[LDA] BiF2N2V (space group Cmmm, No. 65), +2.25% shear strain between [001] and [100]: magnetic moment per atom = 0.2 μB per atom
[PBE+U] CoCsF9Zn3 (space group P-6c2, No. 188): a-axis length = 7.528 angstrom, c-axis lattice parameter = 11.13 angstrom
[PBE] WMoN2 (space group P3m1): density of states within about 0.4 eV of the Fermi energy = 0.696 states/eV per atom
[PBE] H4K2Pt (space group I4/mmm, No. 139), -0.8% uniaxial strain along [100]: mean atomic volume = 19 Å3/atom
[PBEsol] SiGe3C4 (space group P-43m), +3% biaxial strain in the (111) plane: ε(0) = 11
[MACE-MPA-0 (machine-learned potential)] Pt3PdGe2Si2 (space group Pm): compression modulus = 158 GPa
[MS2] VSnS3Se (space group P3m1), -3.6% uniaxial strain along [1-100]: density of states within about 0.2 eV of the Fermi energy = 0.222 states/eV per atom, spin polarization P close to the Fermi level = 55.32 %, highest spin magnetic moment among all atomic sites = 1.291 Bohr magnetons
[PBE] TiZn2 (space group P63/mmc, No. 194), -1.5% uniaxial strain along [11-20], other dimensions held: calculated VBM–CBM gap = 0.0 eV